| Crystal | Space group | Theory | Result |
|---|---|---|---|
| orthorhombic ordered Ga0.6Al0.4As0.2P0.8 | No. 44 | GGA-PBEsol | cell volume per atom 20.7 A^3/atom |
| tetragonal Cs5AuSOSe | No. 99 | r²SCAN | average high-frequency dielectric constant 3.262; long-wavelength refractive index n∞ averaged over polarisation directions 1.806; Δn (ne − no) 0.119 |